N on O's site near the interface of amorphous SiO2 on amorphous InGaZnO4, 1.3 Å into the amorphous InGaZnO4 from interface 1 by HISS (remark: one site in one model; shallow levels aren't counted; includes a wider rearrangement of the stack; a lower state of another sort isn't counted; its depth differs with its charge) -> lowest-formation-energy charge state with the Fermi level at the valence band edge of amorphous InGaZnO4 7 e, q(EF = E_CBM), a-InGaZnO4 -1 e